[SevenNet-0 (machine-learned potential)] intermetallic Ba2RhNi2 (space group R-3m, no. 166): volume = 32.1 A^3/atom
[HSE06 hybrid DFT] ε-Fe5Al8, Al-site Sb (Sb_Al) (12-fold site), 1 in every 16 substituted (remark: doubtful): total magnetic moment per cell = 19.93 μ_B
[PET-OMat-S (machine-learned potential)] ordered Ta0.25Nb0.75B (space group Pm-3m, no. 221): aggregate shear-wave velocity VS = 3.938 km/s, Debye temperature from elastic wave velocities = 564.3 K
[MACE-MPA-0 (machine-learned potential)] HfZr2TiN2 (space group Amm2), (010) surface, 15.2 Å film: surface energy γ = 1.95 J/m2